DFT results

| formula | space group | system | functional | remark | result |
|---|---|---|---|---|---|
| Pd | - | (001)-oriented film, about 14 Å thick, with Cu for the outermost Pd | DFT (PBEsol) | - | density of states within about 0.2 eV of the Fermi level 1.527 states/eV per atom; largest spin moment on one atom 0.000 μB |
| CrSi2-type TaGe2 | - | (0001) surface, 13.6 Å film | DFT (PBE) | - | density of states within about 0.2 eV of the Fermi level 0.635 states/eV per atom |
| beta-MoTe2 | - | isolated sheet, 2 layers | DFT-LDA | - | density of states within about 0.2 eV of the Fermi level 0.300 states/eV per atom |
| InSn | P4/mmm | (1 1 0) surface, 4.7 Å film | DFT-LDA | - | density of states within about 0.2 eV of the Fermi level 0.694 states/eV per atom |
| AgNiAl | I4mm | - | optB88-vdW | - | density of states within about 0.2 eV of the Fermi level 0.393 states/eV per atom; mean Fermi velocity 7.268 10⁵ m/s |
| CoAgAl4 | R-3m | (11-20) surface, 4.1 Å film | DFT (PBE) | doubtful | density of states within about 0.2 eV of the Fermi level 0.531 states/eV per atom |
| L12-ordered Fe3Pt | - | (1 1 1) surface, 4.2 Å film | LDA (VWN) | - | density of states within about 0.2 eV of the Fermi level 1.357 states/eV per atom; largest spin moment on one atom 2.732 μB |
| CoPtNi | Imm2 | - | DFT (PBEsol) | - | density of states within about 0.2 eV of the Fermi level 0.923 states/eV per atom; mean Fermi velocity 3.352 10⁵ m/s; spin polarisation near the Fermi level -60.54 %; largest spin moment on one atom 1.920 μB |
| TiTaSi4 | Amm2 | (0 1 0) surface, 7.1 Å film | DFT (PBE) | - | density of states within about 0.2 eV of the Fermi level 0.477 states/eV per atom |
| fluorite-type Al2Cu | - | (1 1 0) surface, 12.2 Å film | DFT (PBE) | doubtful | density of states within about 0.2 eV of the Fermi level 0.343 states/eV per atom |
| SnSb | - | (100)-oriented film, about 15 Å thick, with Pb for the outermost Sn | r2SCAN+SOC | - | density of states within about 0.2 eV of the Fermi level 0.403 states/eV per atom |
| CoNi2Si6 | P-3m1 | (11-20) surface, 5.6 Å film | DFT (PBE) | doubtful | density of states within about 0.2 eV of the Fermi level 0.483 states/eV per atom |